Calculated properties

Calculations on TaMo$_{3}$N$_{4}$ (tantalum molybdenum nitride) in C2/m with PBEsol yield an energy of formation of -0.77 eV/atom. With r2SCAN, we obtain for CsCl-type ZrRu (8 GPa) a calculated band gap of 0.00 eV.